{"compound": "rhombohedral GaRh4Ge3", "space_group": "R3, #146", "method": "r2SCAN", "rigidity modulus [GPa]": 59.0, "modulus of elasticity [GPa]": 156, "negative ratio of transverse to axial strain": 0.32, "volumetric mass density [g/cm3]": 10.2, "bulk modulus B [GPa]": 145, "universal anisotropy factor A_U": 0.33}
{"compound": "tetragonal Pt2PdW", "space_group": "P4/mmm, #123", "method": "r2SCAN", "rigidity modulus [GPa]": 97.0, "modulus of elasticity [GPa]": 258, "negative ratio of transverse to axial strain": 0.33, "volumetric mass density [g/cm3]": 18.6, "bulk modulus B [GPa]": 251, "universal anisotropy factor A_U": 0.30}
{"compound": "BaCu2SiSe3S", "space_group": "P1", "method": "r2SCAN+rVV10", "rigidity modulus [GPa]": 17.2, "modulus of elasticity [GPa]": 45.1, "negative ratio of transverse to axial strain": 0.31, "volumetric mass density [g/cm3]": 4.87, "bulk modulus B [GPa]": 37.6, "universal anisotropy factor A_U": 1.5}
{"compound": "CaV2Al4", "space_group": "I4/mmm", "method": "r2SCAN", "rigidity modulus [GPa]": 72.4, "modulus of elasticity [GPa]": 171, "negative ratio of transverse to axial strain": 0.18, "volumetric mass density [g/cm3]": 3.38, "bulk modulus B [GPa]": 88.9, "universal anisotropy factor A_U": 0.18}